First-principles data

- amorphous In-Ga-O with In:Ga = 1:5, O atom (bonded to 3 Ga; 3.54 Å from the defect) at interstitial H (charge -1; as a hydroxyl; nearest metals Ga at 2.6 Å, Ga at 2.6 Å, Ga at 2.7 Å, Ga at 2.8 Å and Ga at 2.8 Å): DFT (r2SCAN) (remark: such values missed their lab check; a learned potential made the glass; metals trap two of the electrons, and in HSE06 such forms are almost never as stable as charge +1; includes a lasting rearrangement of the glass) ¹⁷O quadrupolar coupling constant C_Q 4.70 MHz, EFG tensor asymmetry 0.10
- Ti-site-substituted CaTiO3 in the perovskite structure (5 Sn per 8 f.u.), single quasirandom supercell with P1 symmetry at zero stress, pseudocubic axes a, b, c from shortest to longest: DFT (LDA) (remark: not checked against measurements) a-axis length 3.847 Å, cell length b 3.866 Å, length of lattice vector c 3.866 Å, V/Z 57.48 Å3, mean metal–anion–metal bridging angle between octahedra 147.7 °, maximum lattice angle deviation from 90° 1.8 °
- rearranged configuration of a-InGaZnO4 with surface OH after HCl adsorption at 1.7 molecules/nm², removal of one surface atom as H2O(g), 1.16 nm² slab cell: rev-vdW-DF2//r²SCAN+rVV10 (remark: not checked against measurements; a rebuilt layer, which a real surface needn't reach; an upper bound; one patch of a glass that a learned potential made) energy required for removal at the least strongly held site found, any ligands being taken from the surface 0.95 eV
- pristine Ru(0001), reaction Hf(NMe2)4 → C8H23HfN4* + H* (by C-H scission; Hf(NMe2)4 = tetrakis(dimethylamido)hafnium) at a full inhibitor layer of N,N-dimethylaniline (bound by PhNMe2 → C8H10N* + ½ H2; 1.9 per nm²), less one molecule per cell,, 1.57 nm² supercell, gas pressure 10 Pa: transition-state theory on rev-vdW-DF2//r²SCAN+rVV10 (remark: not checked against measurements; assumes that the H is carried off; with estimated vibrations) log₁₀ of the net reaction rate per surface site (s⁻¹) at 150 °C, side reactions ignored 4.1, log₁₀ of the net reaction rate per surface site (s⁻¹) at 250 °C, side reactions ignored 4.1, log₁₀ of the net reaction rate per surface site (s⁻¹) at 350 °C, side reactions ignored 4.0
- formation of the GeFCl⁺/H⁻ ion pair in electron collisions with free GeHFCl molecules: ωB97M-V//ωB97X-D3(BJ) (remark: not checked against measurements) reaction threshold energy from thermochemistry at 0 K 11.05 eV
- α-cristobalite SiO2(101) slab bearing 4.9 single silanols (≡Si-OH) per square nanometer of surface, band of the bend of OH bonded to Si (the lower in wavenumber of 2 such; one mode per cell) at the reacting site after the step O-SiH3* + H2O → O-SiH2(OH)* + H2 (earlier: SiH3(NiPr2) binds at O-H and loses NiPr2 as HNiPr2), 1.6 nm² per periodic cell: r²SCAN+rVV10 (remark: such values missed their lab check in r2SCAN+rVV10; the product may have lower forms) harmonic frequency 1032 1/cm, harmonic vibrational frequency upon H-to-D isotopic substitution 781 1/cm
- Si–O scission (cluster: Si(CH3)(OH)2-OH, model for: low-k OSG, etchant: H3PO4, solvent: water), 3 extra explicit H2O, [etchant] = 1 M, associative pathway: ωB97M-V/C-PCM//B3LYP-D4 (remark: this method missed its lab check) ΔG of the reactant complex vs. separated reactants (25 °C) 6.0 kJ mol⁻¹, ΔG‡(TS1) vs. separated reactants (Si–O formation + H transfer, 25 °C) 71.3 kJ mol⁻¹, ΔG for forming the first intermediate, an adduct, from the separate reactants at 25 °C 43.6 kJ mol⁻¹, Gibbs energy ΔG of the 2nd intermediate (addition complex) relative to the infinitely separated reactants at 25 °C 56.6 kJ mol⁻¹, G(product complex) − G(separated reactants) at 25 °C -0.3 kJ mol⁻¹
- amorphous In-Ga-Zn oxide (In:Ga:Zn = 10:1:1), hydroxyl's O at an O vacancy holding two H (charge +2): r²SCAN ΔSCF (remark: a learned potential made the glass; without the cell's charged background, about 0.2 eV higher per unit of positive charge) O 1s XPS binding-energy shift from the element's mean in the defect-free film (4-site average) 1.46 eV, ΔBE(O 1s) relative to the O mean in the defect-free film (min of 4 sites) 1.18 eV, O 1s BE shift vs. the defect-free film's O mean (highest of 4 sites) 1.70 eV
- pristine W(110), reaction Hf(NMe2)4 → C8H23HfN4* + H* (by C-H scission; Hf(NMe2)4 = tetrakis(dimethylamido)hafnium) at a full inhibitor layer of ethanol (bound by EtOH → C2H5O* + ½ H2; 6.7 per nm²), less one molecule per cell,, in-plane cell area 1.48 nm²: optB88-vdW//r²SCAN+rVV10 (remark: not checked against measurements; its electronic state is in doubt; the reference layer relaxed to a lower form) E_a from the adsorbed state 1.44 eV
- ligand redistribution PtCl2(CO)2(g) + Zn(C2H5)2(g) → Pt(C2H5)Cl(CO)2(g) + Zn(C2H5)Cl(g): transition-state theory with Eckart tunneling on PBE0-D3(BJ)//ωB97X-D3(BJ) (remark: not checked against measurements) log₁₀ of the rate coefficient in cm³ molecule⁻¹ s⁻¹ at 100 °C in the high-pressure limit -18.8, log₁₀ of the rate coefficient in cm³ molecule⁻¹ s⁻¹ at 200 °C in the high-pressure limit -18.2, log₁₀ of the rate coefficient in cm³ molecule⁻¹ s⁻¹ at 300 °C in the high-pressure limit -17.8, log₁₀ of the rate coefficient in cm³ molecule⁻¹ s⁻¹ at 400 °C in the high-pressure limit -17.5
- gas-phase ion-pair formation e⁻ + Ir(MeCp)(cod) → Ir(MeCp)⁻ + cod⁺ + e⁻, cod: 1,5-cyclooctadiene: ωB97M-V//ωB97X-D3(BJ) (remark: not checked against measurements) reaction threshold energy from thermochemistry at 0 K 12.68 eV
- P in the Σ5 (001) twist grain boundary of FCC Rh, most stable site, solute coverage of 1 atom per 0.72 nm²: DFT (r2SCAN) distance from the P solute to the nearest Rh atom 2.18 Å, Bader charge of the P solute 0.19 e, P solute Voronoi volume 10.3 Å3
- one Ti solute atom at a substitutional site 4.0 Å under the FM Co(0001) surface: rev-vdW-DF2 (remark: this method missed its lab check on pure metals) Ti-for-Co substitutional energy E_subst (reference states: pure solid Ti, pure ferromagnetic solid Co) -0.65 eV
- gas-phase reaction PH2Ph → PH + C6H6: PBE0-D3(BJ) (remark: a structure keeps a stray imaginary mode) imaginary frequency of the transition state (absolute value) 490 1/cm, length of the P-H bond being cleaved at the first-order saddle point 2.031 Å, length of the P-C bond being cleaved at the first-order saddle point 1.901 Å, d(C-H) of the forming bond in the transition state 1.137 Å
- one S atom filling a single Si vacancy 0.3 Å beneath the Ni/Si-terminated (111) facet of NiSi, shortest axis b, longest axis c: BEEF-vdW on rescaled rev-vdW-DF2 geometries (remark: the same calculation in rev-vdW-DF2 missed its lab check on pure metals) E_f(S_Si) referenced to H2S(g) − H2(g) and solid Si -0.40 eV, segregation energy relative to the equivalent site 4.9 Å below the surface (negative if this site is favored) -1.48 eV
- amorphous In-Ga-O with In:Ga = 1:2, O atom (of a hydroxyl; neighbours Ga at 1.87 Å (which has 4 O), In at 2.17 Å (6 O); H at 1.016 Å; 1.02 Å from the defect) at interstitial H (charge +1; as a hydroxyl; nearest metals Ga at 2.3 Å, In at 2.5 Å, Ga at 2.7 Å, Ga at 2.8 Å and In at 3.1 Å): DFT (r2SCAN) (remark: such values missed their lab check; a learned potential made the glass) ¹⁷O quadrupolar coupling constant C_Q 4.17 MHz, EFG tensor asymmetry 0.71
- gas-phase dissociation AsH2Ph → AsHPh + H: CCSD(T)//ωB97X-D3(BJ) (remark: not checked against measurements) bond dissociation energy (BDE) at 0 K 2.96 eV
- the gas-phase reaction Hf(OtBu)4 + NH3 → Hf(NH2)(OtBu)3 + tBuOH: transition-state theory on ωB97M(2)//PBE0-D3(BJ) (remark: not checked against measurements; the saddle lies below the separated products; the barrier from the reactants' complex may be much higher) common logarithm of the pseudo-unimolecular rate constant in s⁻¹ at 200 °C with the co-reactant at 100 Pa -4.5, common logarithm of the pseudo-unimolecular rate constant in s⁻¹ at 300 °C with the co-reactant at 100 Pa -3.8, common logarithm of the pseudo-unimolecular rate constant in s⁻¹ at 400 °C with the co-reactant at 100 Pa -3.3
- S vacancy near the interface of amorphous Al2O3 on single-layer MoS2, 1.5 Å inside the 1L-MoS2 from interface 2, site with 3 bonds to Mo: HSE06+D3(BJ) (remark: one site in one model; a nearby site is lower; a lower state of another sort isn't counted; a broken-symmetry spin state; this method missed its lab check; includes rebonding) vertical level above valence band of monolayer MoS2 (charge -1 to -2) 2.32 eV, Franck-Condon shift in the final state of the -1 → -2 charge transition 0.22 eV, vertical level above valence band of monolayer MoS2 (charge -2 to -1) 1.95 eV, Franck-Condon shift in the final state of the -2 → -1 charge transition 0.15 eV, configuration coordinate displacement ΔQ for the -1/-2 transition 3.6 amu^½ Å
- RuAl in Pm-3m, S trapped at a vacancy of Ru, S next to 7 Ru and 4 Al, one Al atom moved from its own site to a site of Ru, including the vacancy's formation, S taken from S2 gas, removed Ru referred to the pure element: r²SCAN+rVV10 on rescaled r²SCAN geometries (remark: not checked against measurements) solution energy without ZPE correction 0.46 eV, ZPE-corrected solution energy (ZPE from r2SCAN) 0.49 eV
- iridium in Fm-3m, suspended (111)-oriented film, 1.11 nm in thickness,, 5-monolayer film, J ∥ [1-21], 300 K: RPBE on rescaled r²SCAN geometries (remark: not checked against measurements) Sharvin conductance per unit width 25.0 G₀/nm, ballistic conductance per unit area 1.73 ×10¹⁵ S/m², ballistic conductance per unit area normalised by its bulk value 0.875, fraction of bulk conductivity at the same constant scattering time 0.741
- rutile TiO2/HfO2 (100) superlattice, 3 + 3 cation layers per period, relaxed at zero stress, P2: HSE06 on r²SCAN+rVV10 geometries (remark: not checked against measurements) calculated electronic band gap 3.81 eV
- adatom-bearing Cu(111), reaction Cu* + 2 HCl(g) + pyridine(g) → CuCl2(py)(g) + H2(g) (py = pyridine) at the added Cu atom (originally bonded to 3 Cu), 1.37 nm² slab cell: RPBE//r²SCAN+rVV10 (remark: not checked against measurements) total reaction energy per atom removed -0.61 eV
- germanium, O on a lattice site (O_Ge), lowest formation energy configuration for each q: hybrid DFT (HSE06) Ω_rel at q = 0 -14.4 Å3, minimum dE_f/dε over defect orientations for biaxial tensile strain in the (001) plane, charge state 0 -3 meV/%, largest (most positive or least negative) strain derivative of the formation energy among defect orientations, (001) biaxial tension, q = 0 260 meV/%, strain derivative of the defect formation energy for uniaxial stress along [110] (tensile strain positive), charge state 0, minimum over defect orientations -1 meV/%, dE_f/dε for uniaxial stress ∥ [110] (ε > 0 in tension, q = 0, max. over orientations) 132 meV/%
- pristine tetragonal SrTiO3(001) with TiO2 termination, etch step *Ti + *OH + HF(g) → *Ti-F + H2O(g) (HF turning OH into H2O, with its F going to Ti; once the site has reacted with 1 HF), 1.21 nm² slab cell: ωB97M-V//r²SCAN+rVV10 (remark: not checked against measurements; no saddle was found; the barrier from the intact adsorbed state is unknown) max_(i<j) (E_j − E_i) along the reaction path, including desorption 0.54 eV
- N dangling bond (backed by three Ga) near the interface of HfO2 on GaN(0001), 1.2 Å inside GaN from interface 2, HfO2/GaN on the (000-1) N face: HISS (remark: one site in one model; the same calculation in HSE06 failed its lab check on Si and SiC) (0/-1) charge transition level above the VBM of GaN 1.21 eV
- Pd on Pt's site beside a vacancy of Se in free-standing monolayer 1T-PtSe2: dielectric-dependent range-separated hybrid r²SCAN thermodynamically stable charge state with the Fermi level at mid-gap 0.00 e, q_max (stable charge states) 1 e, lower limit of the stable charge-state range -1 e
- pristine Mo(110), reaction Mo(cht)(CO)3 → Mo(cht)(CO)2* + CO* (Mo(cht)(CO)3 = tricarbonyl(cycloheptatriene)molybdenum) at a full inhibitor layer of 3-hexyne (bound by hexyne → C6H9* + ½ H2; 3.3 per nm²), 1.54 nm² supercell, gas pressure 10 Pa: transition-state theory on r²SCAN+rVV10 (remark: not checked against measurements; a spectator ligand has slipped on or left its metal; an unconfirmed saddle; with estimated vibrations) Arrhenius activation energy of the surface reaction starting from the adsorbed state at 250 °C 2.02 eV, log₁₀ of the Arrhenius prefactor for the surface reaction starting from the adsorbed state, in s⁻¹, at 250 °C 9.7, decadic logarithm of the rate coefficient in s⁻¹ for reaction out of the adsorbed state at 250 °C -9.7, decadic logarithm of the reverse reaction rate constant, k in s⁻¹, at 250 °C -6.1, log10 of the reactive uptake coefficient at 250 °C -22.1
- gaseous IrMe2⁻, singlet, anion of: dimethyliridium: r²SCAN-D4//ωB97X-D3(BJ) (remark: a ground state's spin is unsure) singlet–triplet electronic energy gap (E_T − E_S) 0.42 eV
- Mo3B2 in P4/mbm: DFT (r2SCAN) (remark: not checked against measurements) squared Drude plasma frequency (ħω_p)² along a 37.4 eV², (ħω_p,c)² 26.4 eV²
- β-Si3N4(0001) with 6.0 NH2/nm² and 6.0 NH/nm², band of the symmetric N-H stretch of NH2 bonded to Si (one mode per cell) at the reacting site before the step N-MoF5* + NH3 → N-MoF4(NH2)* + HF (earlier: MoF6 binds at N-H and loses F as HF; one surface proton had also moved), 1.5 nm² per periodic cell: r²SCAN+rVV10 (remark: such values missed their lab check in r2SCAN+rVV10) harmonic frequency 3504 1/cm, band position with Morse anharmonic correction 3347 1/cm, harmonic vibrational frequency upon H-to-D isotopic substitution 2534 1/cm
- Cl atom loss from gas-phase InCl(AsH3)⁻ to give In(AsH3)⁻: ωB97M-V//ωB97X-D3(BJ) (remark: not checked against measurements) 0 K dissociation energy 4.64 eV